{"compound": "Si dangling bond with two Si and one O back bonds near the Si(001)/SiO2 interface", "system": "1.2 Å into the Si from interface 1, total charge +1, reaction: Si-H → bare Si + H in a nearby bond", "method": "r²SCAN", "remark": "one path at one site in one model; the same calculation in HSE06 missed its lab check", "energy of the transition state relative to the neutral passivated site alone and a hole at the valence edge of Si [eV]": 2.64, "energy of the final state relative to the neutral passivated site alone and a hole at the valence edge of Si [eV]": 2.20}